Q: What does r²SCAN+rVV10 give for Ce$_3$PbK$_3$S$_8$ [#166]?
A: The Ce–S nearest-neighbor distance is 2.75 Å, the Pb–S nearest-neighbor distance is 2.93 Å and the K–S nearest-neighbor distance is 3.18 Å.

Q: What does DFT-r2SCAN give for Pd$_7$La$_3$Ge$_2$ [#139]?
A: The optical dielectric constant (real part, 633 nm) is 2.7 and the imaginary part of the dielectric function at 633 nm is 18.

Task: estimate the DFT-r2SCAN result for Pt$_2$Pd$_8$Te [#12].
Answer: EFG V$_{zz}$ (Te) 1.53 ×10²¹ V/m² and Te-site field-gradient asymmetry parameter 0.54

Q: What does DFT-r2SCAN give for In$_2$Mg$_3$Sc$_4$ [#164]?
A: The EFG V$_{zz}$ (In) is 5.25 ×10²¹ V/m², the In-site field-gradient asymmetry parameter is 0.00, the magnitude of C$_Q$(In) is 98.1 MHz and the highest NQR transition frequency for In is 16.3 MHz.

Task: estimate the DFT-r2SCAN result for Mg2Rh4Zn3 [C2/m].
Answer: mean Bader charge on magnesium atoms 1.60 e, mean Bader charge on rhodium atoms -0.95 e and mean Bader charge on zinc atoms 0.21 e

Q: What does r²SCAN+rVV10 give for La$_6$SbAs$_3$S$_2$ [#12]?
A: The N(E$_F$) with SOC is 0.32 per eV per atom.

Task: estimate the DFT-r2SCAN result for Rb$_2$CuCr$_4$O$_{14}$·2H$_2$O [#2].
Answer: stiffness matrix element C$_{24}$ -1.4 GPa, stiffness matrix element C$_{25}$ -2.5 GPa, stiffness matrix element C$_{26}$ 6.9 GPa, stiffness matrix element C$_{34}$ -1.0 GPa, stiffness matrix element C$_{35}$ 5.4 GPa and stiffness matrix element C$_{36}$ 5.6 GPa

Task: estimate the DFT-r2SCAN result for SnCu$_2$Ba$_2$ [#15].
Answer: L* 76, a* 3, CIELAB b* 8 and C*$_{ab}$ 9

Task: estimate the r²SCAN+rVV10 shifted to the HSE06 gap result for C8H18N2NiS2 [Pc].
Answer: lowest photon energy with direct absorption coefficient α$_{dir}$ ≥ 1 μm⁻¹ 3.89 eV, theoretical absorption threshold measured from the band-gap energy 0.35 eV, lowest photon energy with direct absorption coefficient α$_{dir}$ ≥ 10 μm⁻¹ 5.01 eV, coefficient of direct absorption for 589 nm light 0.00 per μm and photovoltaic efficiency limit of a 0.5 μm film from direct optical transitions 0.6 %

Q: What does r²SCAN+rVV10 give for C$_{12}$H$_7$ClFN$_3$ [#2]?
A: The hole effective mass at 22 degrees from the crystallographic a direction is 19 m_e and the hole effective mass at 7° from [11$\bar{1}$] is 31 m_e.

Q: What does DFT-r2SCAN give for GaCo$_4$Zr [#216]?
A: The Zr 4d projected DOS at the Fermi level (states/eV per Zr atom) is 0.83, the Co 3d projected DOS at the Fermi level (states/eV per Co atom) is 1.51, the Ga 4s projected DOS at the Fermi level (states/eV per Ga atom) is 0.044 and the Ga 4p projected DOS at the Fermi level (states/eV per Ga atom) is 0.88.

Q: What does DFT-r2SCAN give for Ga$_3$IrBa [#2]?
A: The theoretical VBM–CBM gap is 0.00 eV.

Task: estimate the r²SCAN+rVV10 result for AlTlSe$_2$ [#140].
Answer: EFG V$_{zz}$ (Tl) 0.097 ×10²¹ V/m², Tl-site field-gradient asymmetry parameter 0.00, EFG V$_{zz}$ (Al) -0.81 ×10²¹ V/m², Al-site field-gradient asymmetry parameter 0.00, magnitude of C$_Q$(Al) 2.86 MHz and highest NQR transition frequency for Al 0.858 MHz

Task: estimate the GW (G0W0 from r²SCAN) result for Ge3TeSe2 [P3m1].
Answer: theoretical direct band gap 0.81 eV, quasiparticle weight at the valence band maximum 0.77, Z(CBM) 0.77, bandgap calculated with spin–orbit coupling (SOC) 0.59 eV and theoretical minimum direct band gap with spin-orbit coupling 0.78 eV

Task: estimate the DFT-r2SCAN result for Mo$_6$CdS$_8$ [#148].
Answer: shear elastic modulus 21.2 GPa, Young's modulus 57.7 GPa, negative ratio of transverse to axial strain 0.36, density 5.65 g/cm³, bulk modulus under hydrostatic loading 64.0 GPa and universal anisotropy index (5G_V/G$_R$ + K$_V$/K$_R$ − 6) 6.4

Q: What does r²SCAN+rVV10 give for BaSrCa2Te4 [P2/m]?
A: The avg. Bader vol. (Ba) is 28.1 Å^3, the avg. Bader vol. (Sr) is 21.0 Å^3, the avg. Bader vol. (Ca) is 15.2 Å^3 and the avg. Bader vol. (Te) is 51.9 Å^3.

Q: What does r²SCAN + spin-orbit coupling give for C$_{11}$H$_{20}$N$_2$O$_4$ [#2]?
A: The spin splitting ΔE$_{VB}$ is 0.00 meV, the linear-in-k valence-band spin-splitting parameter is 0.00 eV Å, the conduction-band spin splitting Δ$_c$ is 0.00 meV and the spin-splitting parameter α of the conduction band is 0.00 eV Å.

Task: estimate the DFT-HSE06 result for BiNd$_2$Rb$_3$Se$_6$ [#12] (remark: 4f levels left out).
Answer: theoretical VBM–CBM gap 3.10 eV

Task: estimate the DFT-r2SCAN result for CuCaP$_2$ [#63].
Answer: ΔE$_f$ -0.67 eV per atom

Task: estimate the DFT-r2SCAN result for BaMg$_2$P$_2$O$_8$ [#148].
Answer: hydrostatic pressure coefficient of the energy gap 74.3 meV/GPa, theoretical band-gap deformation potential dE_g/d ln V -4.86 eV, theoretical slope of the minimum direct gap vs. ln(V/V$_0$) -4.86 eV and bulk modulus under hydrostatic loading 65.4 GPa

Q: What does r²SCAN+rVV10 give for MgSb$_6$S$_8$I$_4$ [#2]?
A: The EFG V$_{zz}$ (Mg) is -0.74 ×10²¹ V/m², the Mg-site field-gradient asymmetry parameter is 0.43, the magnitude of C$_Q$(Mg) is 3.54 MHz and the highest NQR transition frequency for Mg is 1.03 MHz.

Task: estimate the DFT-r2SCAN result for GaIn$_3$IrCa [#51].
Answer: magnitude of C$_Q$(Ga) 28.6 MHz and highest NQR transition frequency for Ga 14.9 MHz

Q: What does r²SCAN + spin-orbit coupling give for Ag(C$_6$H$_6$N$_4$)(PF$_6$) [#2]?
A: The electronic band gap at the r2SCAN+SOC level is 3.67 eV.

Task: estimate the DFT-r2SCAN result for Co$_4$SrB$_4$ [#86].
Answer: avg. Bader vol. (Sr) 15.3 Å^3, avg. Bader vol. (Co) 10.7 Å^3 and avg. Bader vol. (B) 9.0 Å^3